Calculated properties

r2SCAN on r2SCAN+rVV10 geometries predicts that a Cl atom (in ClMoO2; bonded to Mo) of the adsorbed product of the step MoO2Cl2 → MoO2Cl* + Cl* on bare (0001)-oriented cobalt surface (adsorbate coverage of 1.19 per nm²) (remark: the product may have lower forms) has a Bader charge of Cl (ground state) of -0.53 e, a Bader charge of Cl (with the core hole, counting its charge) of 0.02 e and an adsorbate's gain of Bader electrons with the core hole (which overstates the charge transfer) of 0.79.